{"formula": "CsTlGe2Br6", "sg": "Fm-3m", "xc": "HSEsol", "cell volume per atom [Å³/atom]": 32.2}
{"formula": "Zn2InGaTe4", "sg": "Ama2", "xc": "r2SCAN+rVV10", "formation energy [eV/atom]": -0.36}
{"formula": "MgTi3Ni2B4", "sg": "Pmmm", "xc": "DFT (PBE)", "cell volume per atom [Å³/atom]": 10.8}
{"formula": "ScCrV2O6", "sg": "R3", "xc": "r2SCAN+U", "formation energy [eV/atom]": -2.81}
{"formula": "Na2Ni(SO4)F2", "sg": "#12", "xc": "DFT (r2SCAN)", "ρ [g cm⁻³]": 3.20, "energy relative to the most stable decomposition products [meV/atom]": 42, "cohesion energy [eV/atom]": 4.31}
{"formula": "Cs3VSe4", "sg": "I-43m", "xc": "DFT (r2SCAN)", "formation energy [eV/atom]": -1.26}
{"formula": "Ca3La2Pb3", "sg": "#193", "xc": "r2SCAN+rVV10", "net magnetization [μB/atom]": 0.00}
{"formula": "MnCN2", "sg": "#166", "xc": "hybrid DFT (HSE06)", "maximum local moment m_max [Bohr magnetons]": 4.29, "J_s [T]": 0.00, "FM stabilisation energy against the most favourable competing order [meV per magnetic atom]": -40}
{"formula": "SrCa3MnO5", "sg": "#160", "xc": "r2SCAN+U", "theoretical energy band gap [eV]": 3.07}
{"formula": "Zr2Hg", "sg": "#139", "xc": "DFT (r2SCAN)", "formation energy [eV/atom]": -0.20}
{"formula": "Cd2AuGaO4", "sg": "#164", "xc": "DFT (PBE)", "ρ [g cm⁻³]": 8.31, "energy relative to the most stable decomposition products [meV/atom]": 207, "cohesion energy [eV/atom]": 3.36, "density of states at the Fermi energy [per eV per atom]": 0.224}
{"formula": "TlLuS2", "sg": "#166", "xc": "hybrid DFT (HSE06)", "theoretical minimum direct energy gap [eV]": 3.25}